Si(111) with one H on each top Si atom, etch step (*Si)SiF3 → *SiF + SiF2(g) (SiF2 leaving), 1.15 nm² cell
functional: rev-vdW-DF2//r²SCAN+rVV10
remark: r2SCAN+rVV10 missed its lab check on barriers
reaction barrier: 2.00 eV
barrier for the reverse step, starting from the adsorbed products: 0.25 eV
overall barrier including desorption (largest rise from any state to a later one): 2.00 eV

alpha-cristobalite SiO<sub>2</sub> (101) surface, single silanol coverage 4.9 /nm², reaction Hf-O-H* + SiCl4 → Hf-O-SiCl3* + HCl (next cycle's ligand exchange; following O-H* + HfCl4 → O-HfCl3* + HCl and then O-HfCl3* + H2O → O-HfCl2(OH)* + HCl and then O-HfCl2(OH)* + H2O → O-HfCl(OH)2* + HCl and then O-HfCl(OH)2* + H2O → O-Hf(OH)3* + HCl; the grafted Hf is bonded to one O and one OH of the surface), 1.63 nm² cell
functional: rev-vdW-DF2//r²SCAN+rVV10
remark: r2SCAN+rVV10 missed its lab check on barriers
reaction barrier starting from an intermediate, E<sub>act</sub>: 0.94 eV
ΔE‡ measured from the infinitely separated reactants: -0.11 eV
reverse barrier relative to an intermediate state: 1.03 eV
overall energy barrier including desorption (largest rise from any state to a later one): 0.94 eV